Computed values

With r2SCAN+DMFT at 600 K with a fixed double counting, paramagnetic, we obtain for Hf3V8Cr (P3m1) a DMFT-calculated electronic gap of the paramagnet of 0.0 eV, a DMFT mass enhancement 1/Z of 1.30, an instantaneous local moment (DFT+DMFT) of 2.62 μ_B and a long-lived local magnetic moment (DMFT) of 1.34 μ_B.
With PBEsol+DMFT at 600 K with a fixed double counting, paramagnetic, we obtain for FeV (I4/mcm) (double counting: fixed, bands: pbesol, kelvin: 600) a DMFT-calculated electronic gap of the paramagnet of 0.0 eV, a DMFT mass enhancement 1/Z of 1.63, a DMFT-calculated electronic heat capacity coefficient per f.u. of 13.0 mJ/(mol K²), a largest long-lived local moment along one axis in paramagnetic DMFT of 1.10 μ_B and a highest DMFT-calculated instantaneous local moment along the quantization axis of 2.06 μ_B.
Calculations on V3CrGe4 (R3) (double counting: fixed, bands: r2scan, kelvin: 600) with r2SCAN+DMFT at 600 K with a fixed double counting, paramagnetic yield a DMFT-calculated electronic gap of the paramagnet of 0.0 eV, a DMFT mass enhancement 1/Z of 1.45, a DMFT-calculated electronic heat capacity coefficient per f.u. of 19.0 mJ/(mol K²), a largest long-lived local moment along one axis in paramagnetic DMFT of 0.68 μ_B and a highest DMFT-calculated instantaneous local moment along the quantization axis of 2.19 μ_B.
With r2SCAN+DMFT at 600 K with a fixed double counting, paramagnetic, we obtain for NiCo$_{5}$ (P-3m1) (double counting: fixed, bands: r2scan, kelvin: 600) a DMFT-calculated electronic gap of the paramagnet of 0.0 eV, a largest long-lived local moment along one axis in paramagnetic DMFT of 0.98 μ_B and a highest DMFT-calculated instantaneous local moment along the quantization axis of 1.64 μ_B.
With PBEsol+DMFT at 600 K with U = 6.4 eV and a fixed double counting, paramagnetic, we obtain for Fe$_{11}$MnB$_{6}$ (Fmm2) (u: 6.4, double counting: fixed, bands: pbesol, kelvin: 600) a DMFT-calculated electronic gap of the paramagnet of 0.0 eV, a DMFT mass enhancement 1/Z of 2.43, a DMFT-calculated electronic heat capacity coefficient per f.u. of 250.5 mJ/(mol K²), a largest long-lived local moment along one axis in paramagnetic DMFT of 1.49 μ_B and a highest DMFT-calculated instantaneous local moment along the quantization axis of 2.43 μ_B.
With PBEsol+DMFT at 600 K with a fixed double counting, paramagnetic, we obtain for Ti4Mn2O (Fd-3m) (double counting: fixed, bands: pbesol, kelvin: 600) a DMFT-calculated electronic gap of the paramagnet of 0.0 eV, a DMFT mass enhancement 1/Z of 1.34, a DMFT-calculated electronic heat capacity coefficient per f.u. of 15.1 mJ/(mol K²), a long-lived local magnetic moment (DMFT) of 0.47 μ_B and an instantaneous local moment (DFT+DMFT) of 2.18 μ_B.
With r2SCAN+DMFT at 600 K with a fixed double counting, paramagnetic, we obtain for Mn$_{8}$Mo$_{9}$Nb$_{3}$C$_{4}$ (R32) (double counting: fixed, bands: r2scan, kelvin: 600) a DMFT-calculated electronic gap of the paramagnet of 0.0 eV, a long-lived local magnetic moment (DMFT) of 1.92 μ_B and an instantaneous local moment (DFT+DMFT) of 2.77 μ_B.
Calculations on Ti4C3N (R-3m) with r2SCAN+DMFT at 600 K with a fixed double counting, paramagnetic yield a DMFT-calculated electronic gap of the paramagnet of 0.0 eV, a DMFT mass enhancement 1/Z of 1.08, a DMFT-calculated electronic heat capacity coefficient per f.u. of 3.6 mJ/(mol K²), a highest DMFT-calculated instantaneous local moment along the quantization axis of 1.48 μ_B and a largest long-lived local moment along one axis in paramagnetic DMFT of 0.00 μ_B.